Computed values

pristine TiC(100), recoil ejection of C from the surface, PKA: outermost C with 5 C–Ti bonds to the surface, E_PKA = 9.722 eV, direction: outward normal, cell: 0.75 nm², temperature: 0 K, one trajectory by r2SCAN molecular dynamics → elevation of C relative to its starting height at an elapsed time of 49.72 fs 3.55 Å, elevation of C relative to its starting height at an elapsed time of 64.64 fs 4.08 Å